Calculated properties

1. low-density amorphous structure of InGaZnO4 at 5.24 grams per cubic centimetre, O atom (neighbours Zn at 1.95 Å (which has 4 O), Zn at 1.97 Å (4 O), In at 2.12 Å (6 O), In at 2.37 Å (6 O); 2.49 Å from the defect) at interstitial H (charge 0; as H on metal; nearest metals Zn at 1.8 Å, In at 2.4 Å, Zn at 2.6 Å, In at 2.7 Å and Zn at 2.8 Å): LAK on r²SCAN geometries (remark: a learned potential made the glass; the structure isn't a minimum in HSE06; this form is never the stable one in HSE06) isotropic ¹⁷O hyperfine coupling -37.1 MHz, principal ¹⁷O hyperfine value (smallest in size) -19.7 MHz, principal ¹⁷O hyperfine value (middle in size) -20.0 MHz, principal ¹⁷O hyperfine value (largest in size) -71.7 MHz
2. gaseous Co(CO)2(NO), name: dicarbonyl(nitrosyl)cobalt: ωB97X-D3(BJ) Co-C distance (center to ligand) 1.844 Å, Co-N distance 1.707 Å, C-Co-C angle 108 degrees, C-Co-N angle 121 degrees
3. hexagonal Ru in P63/mmc, cleavage fracture on a (0001) plane decorated with Ca_Ru substitutional defects, 3.95 Ca per nm² or 1 per 4 primitive cells of the plane, neutral cell, cut between atomic planes 2.13 Å apart: r²SCAN (remark: not checked against measurements) change in the rigid work of separation per Ca atom (from the pure crystal's) -1.53 eV, peak traction (in rigid separation) 31.7 GPa, relative change in the peak traction (from the pure crystal's) -20.0 %
4. InAs in F-43m, 90° Shockley partial, Burgers vector 1/6⟨112⟩, line along ⟨110⟩, glide plane (111), core structure: glide set, with the single-period reconstruction, dipole array with cores 21 Å apart: HSE06 on r²SCAN geometries (remark: the same calculation in r2SCAN missed its lab check; a filled level lies in the conduction band, which a lone core would probably empty; an electronic state is unsure) core energy above that of the lowest structure in r2SCAN (mean of the As and In cores) 0.029 eV/Å